Simulation summary

CoNi2Ga [P4/mmm, tetragonal] was studied in r2SCAN meta-GGA (remark: without LO-TO splitting), where its highest phonon wavenumber at q = 0 (without LO–TO splitting) equals 281 cm⁻¹.
Within r2SCAN meta-GGA, Ta5V3W2Ru2 [I4mm, tetragonal] is found to have a volume of 15.7 Å³ per atom.